4H-silicon carbide, native carbon interstitial complexed with a titanium-for-silicon substitution, 4H polytype, charge +1, spin 1/2, on the quasi-cubic site of Si, about Cs symmetry, nucleus: C with 3 Si at 1.84 to 1.86 Å and 1 Ti at 2.02 Å, 2.89 Å from the atom with the most spin by HSE06 (remark: this charge is never the stable one) → isotropic ¹³C hyperfine coupling constant 3.86 MHz, axial component b of the carbon-13 hyperfine tensor (A∥ = a + 2b) 5.62 MHz, Voronoi spin population of the atom 0.049 electrons, local s-channel spin population (PAW-sphere projection) 0.001 electrons, spin-up minus spin-down p occupation in the atom's PAW sphere 0.023 electrons
cubic diamond (carbon), silver on a lattice site, charge +1, spin 1, about C3v symmetry, nucleus: C with 3 C at 1.48 to 1.51 Å and 1 Ag at 1.89 Å, with the most spin, mean of 3 alike by DD-PBE0 on HSE06 geometries → isotropic ¹³C hyperfine coupling constant 24.2 MHz, axial component b of the carbon-13 hyperfine tensor (A∥ = a + 2b) 23.9 MHz, Voronoi spin population of the atom 0.385 electrons